Relaxed structures from a DFT study of N on P's site next to Zn on Ga's site in GaP (F-43m)

They can include metastable forms and reference structures, such as a clean host or a free molecule. Learned potentials proposed many of the starting structures, and made any amorphous part.

A periodic cell (Ga127NP127Zn, charge -1), relaxed in HSE06:
256
Lattice="-10.93 10.93 10.93 10.93 -10.93 10.93 10.93 10.93 -10.93" pbc="T T T"
P 12.295 9.559 -9.559
Ga 10.934 8.185 -8.185
Ga 8.196 10.927 -8.196
P 6.836 6.826 -6.826
P 12.292 6.813 -6.813
P 9.563 9.559 -6.828
Ga 5.48 5.454 -5.454
Ga 8.208 8.182 -5.454
Ga 13.666 8.192 -5.468
Ga 5.467 10.927 -5.466
Ga 10.93 10.926 -5.464
Ga 8.185 13.662 -5.477
Ga 10.958 5.414 -5.414
P 6.848 4.091 -4.091
P 17.754 4.098 -4.098
P 4.103 6.828 -4.099
P 9.571 6.814 -4.091
P 6.834 9.559 -4.099
P 12.296 9.56 -4.099
P 4.098 12.296 -4.1
P 9.556 12.297 -4.106
P 12.287 4.039 -4.039
Ga 13.651 5.442 -2.763
Ga 5.479 2.729 -2.729
Ga 16.372 2.736 -2.736
Ga 8.248 5.414 -2.704
Ga 2.736 5.464 -2.732
Ga 5.477 8.185 -2.728
Ga 10.933 8.183 -2.729
Ga 2.734 10.929 -2.731
Ga 8.198 10.926 -2.732
Ga 5.465 13.664 -2.733
Zn 11.126 2.536 -2.536
P 1.367 1.368 -1.368
P 6.849 1.369 -1.369
P 17.749 1.366 -1.366
P 9.624 4.038 -1.375
P 14.951 4.03 -1.372
P 4.102 4.099 -1.366
P 1.366 6.831 -1.366
P 6.849 6.813 -1.37
P 12.293 6.813 -1.369
P 4.103 9.559 -1.367
P 9.563 9.56 -1.366
P 1.365 12.297 -1.365
P 6.831 12.296 -1.366
P 4.107 15.038 -1.364
P 1.366 17.761 -1.366
N 12.36 1.302 -1.302
Ga 11.141 0.181 -0.182
Ga 13.481 2.521 -0.182
Ga 0.001 -0.001 0.001
Ga 5.476 0.012 -0.013
Ga 16.384 -0.008 0.008
Ga 2.735 2.738 0.003
Ga 19.12 2.727 -0.006
Ga 8.22 2.763 -0.012
Ga 10.899 5.442 -0.012
Ga 16.339 5.412 -0.014
Ga 5.47 5.467 0.003
Ga 2.731 8.2 0.003
Ga 8.195 8.192 0.003
Ga 13.65 8.186 -0.013
Ga 5.462 10.931 0.003
Ga 10.924 10.927 0.003
Ga 2.735 13.668 0.002
Ga 0 16.394 0.003
P 12.3 -1.315 1.315
P 9.632 1.372 1.289
P 14.977 1.362 1.315
P 12.29 4.03 1.289
P 6.845 -1.355 1.354
P 17.762 -1.369 1.369
P -1.368 1.366 1.366
P 4.101 1.368 1.365
P 1.368 4.108 1.375
P 6.829 4.098 1.37
P 17.747 4.09 1.356
P 4.098 6.836 1.371
P 9.564 6.833 1.37
P 15.017 6.817 1.354
P 1.364 9.565 1.369
P 6.826 9.564 1.371
P 12.294 9.561 1.365
P -1.367 12.296 1.37
P 4.097 12.298 1.369
P 9.554 12.294 1.375
P 1.366 15.029 1.37
P -1.367 17.758 1.371
Ga 5.477 -2.723 2.723
Ga 10.939 -2.694 2.694
Ga 16.4 -2.738 2.738
Ga 2.735 0.001 2.73
Ga 8.25 0.014 2.677
Ga 13.67 -0.008 2.722
Ga -0.001 2.734 2.732
Ga 5.467 2.737 2.733
Ga 10.926 2.736 2.71
Ga 16.356 2.723 2.694
Ga 13.648 5.412 2.677
Ga 8.193 5.469 2.731
Ga -0.005 8.197 2.734
Ga 5.455 8.207 2.745
Ga 10.925 8.195 2.733
Ga -2.735 10.926 2.738
Ga 2.72 10.942 2.744
Ga 0.003 13.659 2.746
Ga 5.465 13.667 2.734
Ga -2.722 16.384 2.748
Ga 2.736 16.397 2.738
Ga 2.73 5.484 2.75
Ga 8.178 10.932 2.75
P 6.835 -4.094 4.094
P 12.294 -4.078 4.078
P 4.104 -1.366 4.094
P 9.572 -1.356 4.085
P 15.031 -1.369 4.1
P 1.366 1.366 4.098
P 6.859 1.364 4.069
P 12.296 1.366 4.086
P 17.74 1.368 4.078
P -1.37 4.101 4.096
P 4.097 4.103 4.104
P 9.564 4.098 4.091
P 15.018 4.09 4.085
P 6.826 6.836 4.103
P 12.298 6.803 4.069
P 1.368 6.86 4.126
P -1.366 9.559 4.097
P 4.087 9.575 4.112
P 9.559 9.565 4.104
P -4.081 12.3 4.117
P 1.363 12.299 4.117
P 6.802 12.294 4.126
P -1.359 15.021 4.116
P 4.103 15.028 4.097
Ga 5.483 0.002 5.446
Ga 13.66 8.179 5.446
Ga 5.463 -5.461 5.46
Ga 10.93 -5.453 5.453
Ga 8.203 -2.725 5.453
Ga 13.665 -2.735 5.464
Ga 10.936 0.006 5.458
Ga 2.732 2.734 5.466
Ga 8.198 2.735 5.458
Ga 13.656 2.726 5.458
Ga -0.003 5.472 5.466
Ga 5.457 5.476 5.471
Ga 10.927 5.464 5.458
Ga 16.387 5.459 5.453
Ga -2.737 8.199 5.46
Ga 8.186 8.205 5.471
Ga 2.718 8.253 5.518
Ga -5.46 10.926 5.462
Ga -0.031 10.941 5.488
Ga 5.409 10.944 5.518
Ga -2.682 13.634 5.516
Ga 2.721 13.693 5.488
Ga 8.19 13.665 5.466
P 12.295 -6.824 6.824
P 4.103 -4.097 6.832
P 9.561 -4.096 6.828
P 6.836 -1.365 6.827
P 12.296 -1.366 6.83
P 4.107 1.364 6.822
P 9.564 1.368 6.829
P -4.102 4.101 6.828
P 1.364 4.101 6.832
P 6.828 4.102 6.829
P 12.294 4.098 6.829
P -1.366 6.838 6.832
P 4.088 6.845 6.84
P 9.56 6.834 6.829
P 15.027 6.826 6.827
P -4.101 9.559 6.832
P 6.818 9.574 6.84
P 12.298 9.555 6.822
P -6.828 12.296 6.831
P 1.361 9.641 6.9
P -1.306 12.305 6.891
P 4.021 12.301 6.9
Ga 10.93 -8.194 8.194
Ga 8.19 -5.466 8.195
Ga 5.465 -2.735 8.192
Ga 10.928 -2.732 8.197
Ga 2.735 -0.003 8.192
Ga 8.199 0.001 8.196
Ga -0.004 2.732 8.194
Ga 5.465 2.733 8.196
Ga 10.926 2.736 8.198
Ga -2.732 5.472 8.195
Ga 2.726 5.472 8.203
Ga 8.185 5.477 8.198
Ga 13.662 5.464 8.196
Ga -5.463 8.197 8.192
Ga -0.004 8.22 8.194
Ga 5.426 8.236 8.207
Ga 10.929 8.198 8.196
Ga -2.71 10.941 8.167
Ga 8.191 10.936 8.203
Ga 2.551 11.111 8.409
P 9.561 -6.832 9.562
P 6.802 -4.127 9.566
P 4.097 -1.369 9.562
P 9.554 -1.375 9.566
P 1.365 1.365 9.562
P 6.831 1.366 9.564
P -1.366 4.101 9.562
P 4.098 4.1 9.564
P 9.556 4.106 9.563
P 1.366 6.843 9.564
P -4.071 6.86 9.566
P 6.81 6.852 9.562
P -6.829 9.565 9.562
P -1.298 9.641 9.558
P 4.047 9.615 9.568
P 9.562 9.564 9.564
Ga 10.928 -5.466 10.929
Ga 8.178 -2.75 10.927
Ga 5.462 -0.003 10.929
Ga 10.924 -0.003 10.932
Ga -2.731 2.734 10.929
Ga 2.734 2.731 10.931
Ga 8.198 2.732 10.933
Ga -5.447 5.484 10.927
Ga 0.006 5.471 10.924
Ga 5.467 5.466 10.933
Ga -8.195 8.2 10.929
Ga 2.74 8.208 10.938
Ga 8.196 8.195 10.933
Ga -2.68 8.253 10.916
P 9.559 -4.104 12.295
P 6.826 -1.372 12.296
P 4.103 1.367 12.301
P -4.094 4.103 12.295
P 1.366 4.1 12.296
P 6.834 4.099 12.301
P -6.826 6.836 12.295
P -1.358 6.844 12.286
P 4.101 6.83 12.299
Ga 8.186 -5.471 13.654
Ga 5.455 -2.745 13.653
Ga 2.731 -0.003 13.66
Ga -0.002 2.733 13.662
Ga 5.477 2.728 13.675
Ga -2.727 5.476 13.654
Ga 2.735 5.466 13.664
P 6.826 -4.103 15.024
P 4.098 -1.372 15.024
P 1.366 1.366 15.028
P -1.369 4.102 15.026
P 4.103 4.099 15.032
Ga -0.002 0 16.396
Ga 2.736 2.732 16.396
P -1.369 1.368 17.762
Ga 2.735 -0.003 19.122

A periodic cell (Ga127NP127Zn, charge -1), relaxed in DD-r2SCAN (10.7% exact exchange):
256
Lattice="-10.888 10.888 10.888 10.888 -10.888 10.888 10.888 10.888 -10.888" pbc="T T T"
P 12.248 9.521 -9.521
Ga 10.892 8.153 -8.152
Ga 8.165 10.884 -8.163
P 6.81 6.799 -6.799
P 12.246 6.786 -6.786
P 9.527 9.522 -6.801
Ga 8.154 13.609 -5.455
Ga 5.459 5.432 -5.432
Ga 10.916 5.392 -5.391
Ga 8.177 8.15 -5.432
Ga 13.613 8.16 -5.445
Ga 5.446 10.884 -5.444
Ga 10.889 10.884 -5.442
P 6.823 4.075 -4.074
P 17.686 4.082 -4.082
P 4.088 6.801 -4.083
P 9.535 6.787 -4.074
P 6.809 9.522 -4.083
P 12.249 9.523 -4.083
P 4.083 12.248 -4.083
P 9.52 12.249 -4.089
P 12.24 4.02 -4.02
Ga 13.598 5.421 -2.751
Ga 5.458 2.718 -2.717
Ga 16.311 2.725 -2.724
Ga 2.725 5.443 -2.72
Ga 8.218 5.392 -2.693
Ga 5.457 8.153 -2.717
Ga 10.892 8.152 -2.718
Ga 2.724 10.886 -2.72
Ga 8.167 10.884 -2.721
Ga 5.444 13.611 -2.722
Ga 2.722 16.33 -2.723
Zn 11.08 2.529 -2.529
P 1.362 1.362 -1.361
P 6.823 1.363 -1.363
P 17.681 1.36 -1.36
P 9.589 4.02 -1.369
P 14.895 4.015 -1.366
P 4.087 4.083 -1.36
P 1.361 6.805 -1.36
P 6.824 6.786 -1.363
P 12.247 6.787 -1.363
P 4.088 9.521 -1.361
P 9.527 9.523 -1.36
P 1.36 12.25 -1.359
P 6.805 12.248 -1.36
P 4.092 14.98 -1.358
P 1.361 17.693 -1.36
N 12.31 1.3 -1.299
Ga 11.096 0.18 -0.18
Ga 13.429 2.513 -0.18
Ga 0.001 -0.002 0.002
Ga 5.456 0.012 -0.011
Ga 16.322 -0.008 0.008
Ga 2.725 2.727 0.004
Ga 19.048 2.716 -0.005
Ga 8.189 2.752 -0.011
Ga -0.001 5.442 0
Ga 5.45 5.446 0.004
Ga 10.858 5.421 -0.011
Ga 16.277 5.391 -0.013
Ga 2.721 8.168 0.004
Ga 8.164 8.16 0.004
Ga 13.598 8.154 -0.011
Ga -0.006 10.884 0.003
Ga 5.441 10.888 0.004
Ga 10.882 10.885 0.004
Ga 2.725 13.615 0.003
Ga 0.001 16.331 0.004
P 12.253 -1.31 1.31
P 9.594 1.366 1.286
P 14.919 1.356 1.31
P 12.243 4.015 1.286
P 6.818 -1.35 1.35
P 17.694 -1.364 1.364
P -1.362 1.36 1.362
P 4.086 1.362 1.361
P 1.363 4.092 1.371
P 6.803 4.081 1.366
P 17.68 4.074 1.352
P 4.082 6.809 1.367
P 9.528 6.806 1.366
P 14.96 6.791 1.35
P 1.36 9.528 1.365
P 6.8 9.527 1.367
P 12.248 9.524 1.361
P -1.361 12.248 1.366
P 4.082 12.25 1.365
P 9.518 12.246 1.371
P 1.362 14.971 1.365
P -1.361 17.689 1.367
Ga 5.456 -2.714 2.714
Ga 10.898 -2.684 2.684
Ga 16.337 -2.728 2.728
Ga 2.725 0 2.72
Ga 8.218 0.013 2.668
Ga 13.618 -0.008 2.713
Ga -0.001 2.723 2.723
Ga 5.446 2.726 2.723
Ga 10.885 2.725 2.702
Ga 16.293 2.712 2.684
Ga 8.162 5.448 2.722
Ga 13.596 5.391 2.668
Ga 2.72 5.462 2.741
Ga -0.005 8.165 2.725
Ga 5.435 8.174 2.735
Ga 10.883 8.163 2.723
Ga -2.724 10.884 2.728
Ga 2.71 10.9 2.735
Ga 8.148 10.89 2.741
Ga 0.004 13.606 2.736
Ga 5.444 13.614 2.725
Ga -2.711 16.32 2.738
Ga 2.725 16.334 2.728
P 6.809 -4.079 4.079
P 12.247 -4.063 4.064
P 4.088 -1.361 4.079
P 9.535 -1.352 4.071
P 14.973 -1.364 4.085
P 1.361 1.36 4.084
P 6.833 1.358 4.055
P 12.249 1.36 4.072
P 17.673 1.362 4.064
P -1.364 4.085 4.081
P 4.082 4.086 4.089
P 9.528 4.082 4.077
P 14.961 4.074 4.071
P 1.363 6.833 4.111
P 6.8 6.809 4.088
P 12.251 6.777 4.055
P -1.36 9.523 4.082
P 4.072 9.538 4.097
P 9.523 9.528 4.089
P 6.776 12.246 4.111
P -4.064 12.252 4.102
P 1.359 12.251 4.102
P -1.353 14.963 4.101
P 4.087 14.969 4.082
Ga 5.443 -5.44 5.441
Ga 10.889 -5.432 5.433
Ga 8.172 -2.715 5.434
Ga 13.613 -2.725 5.444
Ga 5.462 0.002 5.426
Ga 10.894 0.005 5.439
Ga 2.722 2.723 5.446
Ga 8.167 2.724 5.438
Ga 13.605 2.716 5.439
Ga 10.885 5.442 5.438
Ga 16.324 5.437 5.434
Ga -0.003 5.45 5.446
Ga 13.608 8.148 5.426
Ga -2.726 8.167 5.441
Ga -5.438 10.884 5.443
Ga 8.159 13.612 5.446
Ga 5.436 5.454 5.451
Ga 2.708 8.22 5.497
Ga 8.155 8.173 5.451
Ga -0.03 10.899 5.468
Ga 5.389 10.901 5.497
Ga -2.67 13.581 5.497
Ga 2.71 13.64 5.468
P 12.249 -6.799 6.799
P 4.087 -4.082 6.807
P 9.525 -4.081 6.802
P 6.81 -1.36 6.802
P 12.249 -1.362 6.805
P 4.092 1.358 6.796
P 9.527 1.362 6.804
P -4.086 4.085 6.802
P 1.359 4.084 6.806
P 6.802 4.086 6.803
P 12.247 4.082 6.804
P -1.36 6.811 6.806
P 4.073 6.817 6.814
P 9.524 6.807 6.803
P 14.97 6.799 6.802
P -4.085 9.523 6.807
P 6.792 9.536 6.814
P 12.251 9.518 6.796
P -6.801 12.248 6.805
P 1.355 9.602 6.873
P -1.299 12.258 6.868
P 4.007 12.254 6.873
Ga -2.699 10.899 8.137
Ga 10.888 -8.163 8.163
Ga 8.159 -5.446 8.164
Ga 5.444 -2.725 8.162
Ga 10.886 -2.723 8.166
Ga 2.725 -0.003 8.161
Ga 8.167 0 8.165
Ga -0.004 2.721 8.163
Ga 5.444 2.722 8.165
Ga 10.884 2.725 8.167
Ga 2.717 5.45 8.173
Ga -2.721 5.45 8.164
Ga 8.154 5.456 8.168
Ga -5.442 8.165 8.162
Ga -0.003 8.187 8.164
Ga 5.405 8.204 8.177
Ga 10.888 8.165 8.165
Ga 8.16 10.893 8.173
Ga 2.541 11.068 8.375
P 9.525 -6.806 9.526
P 6.776 -4.111 9.53
P 4.082 -1.364 9.526
P 9.518 -1.37 9.53
P 1.36 1.359 9.527
P 6.805 1.36 9.528
P -1.36 4.084 9.526
P 4.083 4.083 9.528
P 9.52 4.089 9.528
P -4.055 6.833 9.53
P 1.361 6.816 9.528
P 6.785 6.825 9.526
P -6.802 9.528 9.526
P 9.526 9.526 9.528
P -1.294 9.602 9.522
P 4.031 9.578 9.532
Ga 8.148 -2.74 10.887
Ga 5.441 -0.004 10.888
Ga -2.721 2.723 10.888
Ga 2.724 2.72 10.89
Ga 8.167 2.721 10.892
Ga 0.006 5.45 10.883
Ga 5.446 5.444 10.892
Ga -5.426 5.462 10.887
Ga -8.163 8.168 10.888
Ga -2.67 8.22 10.875
Ga 2.73 8.176 10.896
Ga 8.165 8.163 10.892
P 9.523 -4.089 12.249
P 6.8 -1.367 12.249
P -4.078 4.086 12.249
P 1.361 4.083 12.25
P -6.8 6.809 12.249
P -1.353 6.817 12.24
P 4.088 1.361 12.255
P 6.809 4.083 12.255
P 4.085 6.804 12.252
Ga 8.155 -5.451 13.603
Ga 5.435 -2.735 13.602
Ga 2.721 -0.004 13.608
Ga -0.002 2.722 13.611
Ga 5.457 2.717 13.624
Ga 2.725 5.444 13.613
Ga -2.716 5.454 13.603
P 6.8 -4.088 14.967
P 4.082 -1.367 14.967
P 1.361 1.36 14.972
P -1.363 4.086 14.969
P 4.088 4.083 14.976
Ga -0.001 0 16.334
Ga 2.725 2.721 16.334
P -1.363 1.362 17.694
Ga 2.725 -0.004 19.049

A periodic cell (Ga127NP127Zn, charge -1), relaxed in r2SCAN:
256
Lattice="-10.9039 10.9039 10.9039 10.9039 -10.9039 10.9039 10.9039 10.9039 -10.9039" pbc="T T T"
P 12.265 9.535 -9.535
P 9.539 12.266 -9.54
Ga 10.908 8.164 -8.164
Ga 8.177 10.9 -8.175
P 6.82 6.809 -6.809
P 12.263 6.795 -6.795
P 9.54 9.535 -6.81
Ga 13.633 8.172 -5.453
Ga 5.453 10.9 -5.451
Ga 10.904 10.9 -5.45
Ga 8.165 13.628 -5.463
Ga 5.467 5.44 -5.44
Ga 10.932 5.399 -5.398
Ga 8.189 8.162 -5.44
P 6.832 4.08 -4.08
P 17.711 4.088 -4.087
P 4.093 6.811 -4.088
P 9.548 6.796 -4.08
P 6.818 9.535 -4.088
P 12.267 9.537 -4.088
P 4.088 12.266 -4.089
P 9.533 12.267 -4.095
P 12.255 4.024 -4.023
Ga 13.617 5.428 -2.755
Ga 5.465 2.722 -2.721
Ga 16.334 2.729 -2.728
Ga 8.23 5.399 -2.696
Ga 2.729 5.451 -2.724
Ga 5.465 8.164 -2.72
Ga 10.907 8.164 -2.721
Ga 2.727 10.902 -2.724
Ga 8.178 10.9 -2.724
Ga 5.451 13.631 -2.725
Ga 2.725 16.354 -2.726
Zn 11.094 2.535 -2.534
P 1.364 1.363 -1.363
P 6.832 1.365 -1.364
P 17.706 1.362 -1.362
P 9.605 4.024 -1.373
P 14.917 4.022 -1.368
P 4.092 4.089 -1.361
P 1.363 6.814 -1.362
P 6.834 6.795 -1.365
P 12.264 6.796 -1.364
P 4.094 9.535 -1.363
P 9.54 9.537 -1.361
P 1.361 12.267 -1.36
P 6.814 12.266 -1.362
P 4.097 15.002 -1.36
P 1.363 17.718 -1.362
N 12.323 1.306 -1.305
Ga 11.11 0.18 -0.18
Ga 13.448 2.519 -0.18
Ga 0.001 -0.002 0.003
Ga 5.463 0.012 -0.011
Ga 16.345 -0.008 0.009
Ga 2.728 2.731 0.004
Ga 19.075 2.719 -0.004
Ga 8.201 2.756 -0.011
Ga -0.002 5.45 0.001
Ga 10.873 5.428 -0.011
Ga 16.301 5.4 -0.012
Ga 5.457 5.454 0.004
Ga 2.725 8.18 0.004
Ga 8.175 8.172 0.004
Ga 13.617 8.166 -0.011
Ga 5.449 10.904 0.004
Ga 10.898 10.901 0.004
Ga 2.728 13.635 0.004
Ga 0 16.355 0.005
P 12.27 -1.312 1.312
P 9.607 1.369 1.288
P 14.94 1.358 1.312
P 12.26 4.022 1.288
P 6.828 -1.352 1.353
P 17.719 -1.366 1.366
P 4.091 1.364 1.363
P 1.364 4.098 1.373
P 6.813 4.087 1.367
P 17.705 4.08 1.355
P 4.088 6.819 1.369
P 9.541 6.815 1.367
P 14.981 6.801 1.353
P 1.361 9.542 1.367
P 6.81 9.541 1.369
P 12.265 9.537 1.363
P -1.364 12.266 1.368
P 4.087 12.268 1.367
P 9.531 12.264 1.373
P 1.363 14.993 1.368
P -1.364 17.715 1.369
Ga 5.463 -2.718 2.718
Ga 10.913 -2.688 2.688
Ga 16.361 -2.732 2.733
Ga 2.728 0 2.725
Ga 8.229 0.013 2.673
Ga 13.637 -0.008 2.717
Ga -0.001 2.727 2.727
Ga 5.454 2.73 2.727
Ga 10.9 2.729 2.706
Ga 16.317 2.716 2.688
Ga 13.616 5.4 2.673
Ga 2.723 5.47 2.745
Ga 8.173 5.456 2.726
Ga -0.006 8.177 2.729
Ga 5.443 8.186 2.739
Ga 10.898 8.175 2.727
Ga -2.729 10.9 2.733
Ga 2.713 10.916 2.739
Ga 8.159 10.905 2.745
Ga 0.003 13.626 2.741
Ga 5.451 13.634 2.729
Ga -2.715 16.344 2.743
Ga 2.729 16.357 2.733
P 6.819 -4.085 4.085
P 12.265 -4.069 4.07
P 4.093 -1.363 4.085
P 9.549 -1.354 4.077
P 14.995 -1.366 4.091
P 1.363 1.362 4.09
P 6.842 1.361 4.061
P 12.266 1.362 4.078
P 17.698 1.364 4.07
P -1.367 4.091 4.087
P 4.087 4.092 4.095
P 9.541 4.088 4.083
P 14.983 4.08 4.077
P 1.364 6.843 4.117
P 6.81 6.819 4.094
P 12.268 6.787 4.061
P -1.363 9.537 4.089
P 9.536 9.542 4.095
P 4.077 9.552 4.103
P -4.07 12.27 4.109
P 1.36 12.269 4.108
P 6.786 12.265 4.117
P -1.356 14.984 4.108
P 4.092 14.991 4.089
Ga 5.45 -5.448 5.449
Ga 10.904 -5.44 5.441
Ga 8.183 -2.719 5.442
Ga 5.469 0.002 5.435
Ga 10.909 0.005 5.447
Ga 8.179 2.728 5.446
Ga 13.624 2.719 5.447
Ga 16.348 5.445 5.442
Ga 10.901 5.45 5.446
Ga -2.731 8.179 5.449
Ga 13.627 8.16 5.435
Ga 13.633 -2.729 5.452
Ga 2.725 2.727 5.454
Ga -0.003 5.458 5.454
Ga 5.444 5.462 5.459
Ga 2.712 8.232 5.505
Ga 8.166 8.185 5.459
Ga -5.447 10.9 5.451
Ga -0.031 10.916 5.476
Ga 5.397 10.917 5.505
Ga 10.902 10.904 5.454
Ga -2.674 13.601 5.506
Ga 8.17 13.632 5.454
Ga 2.713 13.66 5.476
P 12.266 -6.809 6.809
P 4.092 -4.088 6.817
P 9.538 -4.087 6.813
P 6.819 -1.362 6.812
P 12.266 -1.364 6.815
P 4.097 1.36 6.807
P 9.541 1.364 6.814
P -4.092 4.091 6.813
P 1.361 4.09 6.817
P 6.812 4.092 6.814
P 12.265 4.088 6.814
P -1.363 6.821 6.817
P 4.079 6.827 6.824
P 9.537 6.817 6.814
P 14.991 6.809 6.812
P -4.091 9.537 6.817
P 6.801 9.55 6.824
P 12.268 9.532 6.807
P -6.812 12.266 6.816
P 1.356 9.616 6.883
P -1.299 12.278 6.881
P 4.013 12.273 6.883
Ga -2.703 10.916 8.148
Ga 10.904 -8.175 8.176
Ga 8.17 -5.454 8.176
Ga 5.451 -2.729 8.174
Ga 10.902 -2.727 8.179
Ga 2.728 -0.003 8.173
Ga 8.179 0 8.178
Ga -0.004 2.725 8.176
Ga 5.451 2.726 8.178
Ga 10.9 2.729 8.179
Ga -2.725 5.458 8.176
Ga 2.72 5.458 8.185
Ga 8.165 5.464 8.18
Ga -5.45 8.177 8.174
Ga -0.004 8.199 8.176
Ga 5.413 8.216 8.189
Ga 10.903 8.177 8.178
Ga 8.171 10.909 8.185
Ga 2.545 11.084 8.385
P 9.538 -6.816 9.54
P 6.786 -4.117 9.544
P 4.087 -1.366 9.541
P 9.531 -1.372 9.544
P 1.361 1.361 9.541
P 6.814 1.362 9.542
P -1.363 4.09 9.54
P 4.088 4.089 9.542
P 9.533 4.095 9.542
P -4.062 6.843 9.544
P 1.363 6.826 9.542
P 6.794 6.835 9.541
P -6.813 9.542 9.541
P 9.539 9.54 9.542
P -1.297 9.616 9.536
P 4.036 9.592 9.546
Ga 8.159 -2.744 10.903
Ga 5.449 -0.004 10.904
Ga 10.898 -0.004 10.908
Ga -2.725 2.727 10.905
Ga 2.727 2.724 10.907
Ga 8.178 2.725 10.909
Ga -5.435 5.47 10.903
Ga 0.005 5.458 10.9
Ga 5.453 5.452 10.908
Ga -8.176 8.18 10.904
Ga -2.675 8.232 10.892
Ga 2.733 8.188 10.912
Ga 8.177 8.175 10.908
P 9.536 -4.095 12.267
P 6.81 -1.369 12.268
P 4.093 1.363 12.273
P -4.085 4.092 12.267
P 1.363 4.089 12.268
P 6.818 4.089 12.273
P -6.811 6.819 12.268
P -1.355 6.827 12.258
P 4.091 6.814 12.27
Ga 8.166 -5.459 13.623
Ga 5.442 -2.739 13.622
Ga 2.725 -0.004 13.629
Ga -0.002 2.726 13.631
Ga 5.464 2.721 13.644
Ga -2.72 5.462 13.623
Ga 2.729 5.452 13.633
P 6.81 -4.094 14.989
P 4.088 -1.369 14.989
P 1.362 1.362 14.994
P -1.366 4.092 14.991
P 4.093 4.089 14.998
Ga 2.729 2.725 16.358
P -1.366 1.364 17.72
Ga 2.728 -0.004 19.077
